Rh5Pt (P4/mmm) by PET-OMAD-S (machine-learned potential) -> formation energy -0.01 eV per atom